r2SCAN+U gives SrCuO2(O2) (space group P-1) a theoretical density of 4.49 g/cc and a decomposition energy ΔEd (compound minus competing phases) of 61 meV/atom. r2SCAN+rVV10 predicts that Sr2Au3As (space group Fmmm, #69) has an intermediate-to-maximum principal plasma frequency ratio of 0.97, a solar-weighted absorptance of a planar surface of 51 %, a visible light transmittance of a film 10 nm thick of 37 %, a LSPR quality factor −ε′/ε″ (λ = 1550 nm) of 0.00, an optical reflectivity at a wavelength of 1550 nm of 48 % and a polarization-dependent reflectance difference (1550 nm) of 31 points.